DFT results

Y5RuAu2 [Pbam] / r2SCAN / wavelength of the reflectance dip: 450 nm / R at the reflectance dip: 43 %
LaAuIn6 [P4/mmm] / r2SCAN / wavelength of the reflectance dip: 690 nm / R at the reflectance dip: 63 %